Simulation summary

Compound, Case, Functional, Remark, Result
amorphous gallium zinc oxide with an atomic Ga:Zn ratio of 1:2, defect-free quenched configuration #7, HSE06 ΔSCF on r²SCAN geometries, such values missed their lab check; a learned potential made the glass, change in the mean binding-energy difference O 1s less Ga 2p (relative to crystalline β-Ga2O3) -0.23 eV; change in the mean binding-energy difference O 1s less Zn 2p (relative to crystalline ZnO) -0.30 eV
"amorphous mixed oxide of indium, gallium and zinc in the atomic proportions 2:1:2", no defects, LAK ΔSCF on r²SCAN geometries, such values missed their lab check; a learned potential made the glass, "change in the mean binding-energy difference O 1s less Ga 2p (relative to crystalline β-Ga2O3, mean over 7 quenched samples) -0.34 eV; change in the mean binding-energy difference O 1s less Ga 2p (relative to crystalline β-Ga2O3, lowest of 7 quenched samples) -0.42 eV; change in the mean binding-energy difference O 1s less Ga 2p (relative to crystalline β-Ga2O3, highest of 7 quenched samples) -0.26 eV; scatter (1σ) of the change in the mean binding-energy difference O 1s less Ga 2p (over 7 quenched samples) 0.06 eV; change in the mean binding-energy difference O 1s less In 3d (relative to crystalline In2O3, mean over 7 quenched samples) 0.07 eV; change in the mean binding-energy difference O 1s less In 3d (relative to crystalline In2O3, lowest of 7 quenched samples) -0.01 eV"
amorphous gallium zinc oxide with an atomic Ga:Zn ratio of 5:1, defect-free quenched configuration #7, r²SCAN ΔSCF, such values missed their lab check; a learned potential made the glass, change in the mean binding-energy difference O 1s less Ga 2p (relative to crystalline β-Ga2O3) 0.01 eV; change in the mean binding-energy difference O 1s less Zn 2p (relative to crystalline ZnO) -0.02 eV